Computed values

| Compound | Symmetry | Functional | Remark | Magnetization M [μB per atom] |
|---|---|---|---|---|
| theta-Al₂O₃ | - | r²SCAN | - | 0.00 |
| Cs₃TlIn₂ | C2/m, monoclinic | GGA-PBE | - | 0.00 |
| CaCdSi | Pnma | r2SCAN+rVV10 | - | 0.00 |
| LiMn₂Te₂I | Cmc2₁, orthorhombic | r²SCAN | - | 0.00 |
| La₃Br₂ | P3̄m1, trigonal | r2SCAN+rVV10 | the magnetic order is undecided | 0.00 |
| ZnTe | Cmcm, orthorhombic | r2SCAN+rVV10 | - | 0.00 |
| SmErCl₆ | P6̄, hexagonal | r²SCAN | 4f moments left out | 0.00 |
| LuO(OH) | R3̄m, rhombohedral | r2SCANh | - | 0.00 |